Simulation summary

crystal; symmetry; theory; result
BeSe; P63/mmc; r²SCAN; volume 14.8 Å³ per atom
CaCuGa; No. 62; r²SCAN+rVV10; magnetic moment 0.00 μB per atom
Cs5GeP3; No. 189; r²SCAN; formation energy -0.41 eV per atom
sodium diselenide; No. 194; r²SCAN+rVV10; magnetic moment 0.00 μB per atom